According to TM, CrNi₂Rh [P4/mmm, tetragonal] has a theoretical band gap of 0.0 eV.
According to WC, Al₃SbAs₂ [P3̄m1, trigonal] has a theoretical band gap of 0.0 eV.
According to r2SCAN+rVV10, Bi₃AsS₃Te₃ [Pm, monoclinic] has a formation energy of -0.3 eV/atom.
At the PET-OMat-S (machine-learned potential) level, SrCaAu₂Si₂ [P3̄m1, trigonal] shows a formation energy of -0.7 eV/atom.
At the MVS level, RbAu₂PSe₄ [I222, orthorhombic] (+2.25% biaxial strain in the (001) plane) shows a mean electron effective mass of 0.93 m_e.
According to EAM (force field), WAu₄ [R3̄m, rhombohedral] has a bulk modulus of 166 GPa.
At the r²SCAN level, HgCd₃S₃Te [R3m, rhombohedral] shows a formation energy of -0.6 eV/atom.
According to rVV10, C₆H₅ClN₂ [P1̄, triclinic] (remark: doubtful) has a hole mass (harmonic mean over directions) of 3.775 m_e.